Simulation summary

r2SCAN+rVV10 run on Y-substituted m-phase Hf0.5Zr0.5O2 (P21/c) with an Y cation fraction of 6.25% and a compensating O-vacancy fraction of 1.56%, Hf15Zr15Y2O63 SQS supercell, one configuration, matched to the polar phase's (001) plane at -2% biaxial strain, own lowest-energy orientation finished: effective coordination number of O = 3.4, mean bond length of O = 2.117 Å